When InGaAl2N4 in Ama2 is calculated with DFT-LDA, the calculated energy band gap is 1.83 eV. We ran HSE06@PBE on kieserite-type MgH$_2$SeO$_5$ (uniaxial strain ε = +1.5% along [010]) and found that its calculated energy band gap is 5.41 eV. When SrV$_2$C$_2$ in P4mm, tetragonal (spin-polarized, FM) is calculated with RPBE, the calculated energy band gap is 0.00 eV. When TiVCo$_2$ in Pmm2, orthorhombic (+2.4% (001) biaxial strain) is calculated with DFT-LDA, the calculated energy band gap is 0.00 eV.